Calculations on tetragonal Li₄AsH (space group I4₁/a) with PBEsol yield a volume of 14.8 Å³ per atom.

With PBEsol, we obtain for LuScSi2O7 (space group C2) (+2.4% biaxial strain in the (100) plane) an energy relative to the unstrained cell of 9.265 meV/atom and a mean in-plane stress, positive in tension of 5.169 GPa.

Calculations on a sheet of TiSn2S4Se2 with PBE (remark: doubtful) yield an electron affinity of 5.79 eV.

With PBE, we obtain for rhombohedral Zn₄Pd₃Ag (space group R3̄m) (pressure: 2 GPa) a density of states within about 0.2 eV of the Fermi level of 0.369 states/eV per atom.